DFT results

Cu2PN2Br [P-6m2] | GGA-PBEsol | formation energy: 0.62 eV/atom
Al4N3P [P3m1] | GGA-PBEsol | formation energy: -1.01 eV/atom
In3Ga2P3As2 [Imm2] | PET-OMat-S (machine-learned potential) | formation energy: -0.27 eV/atom
InGaSe2 [I222] | SevenNet-l3i5 (machine-learned potential) | formation energy: -0.44 eV/atom
Ag4PdCuSn2 [Pm] | GGA-PBEsol | formation energy: -0.10 eV/atom
WSSe [R3m] | r2SCAN meta-GGA (remark: doubtful: it includes the strain energy of another functional's geometry) | formation energy: -0.76 eV/atom
Sn3Hf3P5N3 [P-6] | GGA-PBEsol | formation energy: -0.26 eV/atom
GaInO3 [R3c] | MACE-MPA-0 (machine-learned potential) | formation energy: -1.83 eV/atom